{"formula": "Ca5H", "sg": "R-3m", "xc": "r2SCAN+rVV10", "ΔE_f [eV atom⁻¹]": -0.09}
{"formula": "NaFeSe2", "sg": "Pmc21", "xc": "DFT (r2SCAN)", "ΔE_f [eV atom⁻¹]": -0.74}
{"formula": "LuMg3", "sg": "R3m", "xc": "DFT (r2SCAN)", "ΔE_f [eV atom⁻¹]": -0.02}
{"formula": "KTl2AuO2", "sg": "Pnnm", "xc": "rev-vdW-DF2", "ΔE_f [eV atom⁻¹]": -0.75}
{"formula": "YMg2F7", "sg": "P-31m", "xc": "DFT (r2SCAN)", "ΔE_f [eV atom⁻¹]": -3.91}
{"formula": "OsP4", "sg": "C2/c", "xc": "DFT (r2SCAN)", "ΔE_f [eV atom⁻¹]": -0.44}
{"formula": "monoclinic BeTiN2", "sg": "P21/c", "xc": "r2SCANh", "ΔE_f [eV atom⁻¹]": -1.38}
{"formula": "CsCuHg2Te3", "sg": "P42/mmc", "xc": "r2SCAN+rVV10", "ΔE_f [eV atom⁻¹]": -0.40}
{"formula": "trigonal Mg11Bi8", "sg": "P-3m1", "xc": "DFT (PBE)", "ΔE_f [eV atom⁻¹]": -0.17}
{"formula": "SrNb2O6", "sg": "P63/m", "xc": "DFT (r2SCAN)", "ΔE_f [eV atom⁻¹]": -3.10}
{"formula": "As4O4Cl12", "sg": "I-4", "xc": "r2SCAN+D4", "ΔE_f [eV atom⁻¹]": -0.76}
{"formula": "LuRhPb", "sg": "P-62m", "case": "no spin", "xc": "DFT (r2SCAN)", "ΔE_f [eV atom⁻¹]": -0.70}
{"formula": "tetragonal UAu2Si2", "sg": "I4/mmm", "xc": "DFT (PBE)", "ΔE_f [eV atom⁻¹]": -0.25}
{"formula": "tetragonal NbNi2Si2", "sg": "I4/mmm", "xc": "DFT (r2SCAN)", "ΔE_f [eV atom⁻¹]": -0.60}
{"formula": "Sm2MgPt2", "sg": "P4/mbm", "xc": "DFT (r2SCAN)", "ΔE_f [eV atom⁻¹]": -1.08}
{"formula": "NaSrAgC4", "sg": "R3m", "xc": "DFT (r2SCAN)", "ΔE_f [eV atom⁻¹]": 0.27}
{"formula": "orthorhombic Co2H", "sg": "Pnnm", "xc": "DFT (r2SCAN)", "ΔE_f [eV atom⁻¹]": 0.07}
{"formula": "trigonal CsSc(SO4)2", "sg": "P-3m1", "xc": "hybrid DFT (HSE06)", "ΔE_f [eV atom⁻¹]": -2.16, "experiment": "CsSc(SO4)2 (phase not stated): formation enthalpy -2592 kJ/mol"}
{"formula": "cubic RePd7", "sg": "Fm-3m", "xc": "DFT (r2SCAN)", "ΔE_f [eV atom⁻¹]": 0.11}
{"formula": "orthorhombic CrNi3B5", "sg": "Cmcm", "case": "no spin", "xc": "DFT (r2SCAN)", "ΔE_f [eV atom⁻¹]": -0.25}
{"formula": "orthorhombic lithium metatitanate", "sg": "Immm", "xc": "DFT (r2SCAN)", "ΔE_f [eV atom⁻¹]": -2.85, "experiment": "Li2TiO3 (C2/c): formation enthalpy -1670.7 kJ/mol (298.15 K)"}
{"formula": "cubic potassium hexafluorobromate(V)", "sg": "F-43m", "xc": "PBE0", "ΔE_f [eV atom⁻¹]": -1.40}
{"formula": "MoPt", "sg": "Pmma", "xc": "r2SCAN+D4", "ΔE_f [eV atom⁻¹]": -0.36}
{"formula": "tetragonal dicesium telluride", "sg": "P42/mnm", "case": "no spin", "xc": "DFT (PBE)", "ΔE_f [eV atom⁻¹]": -0.95, "experiment": "Cs2Te (Pnma): formation enthalpy -361.42 kJ/mol (solution calorimetry)"}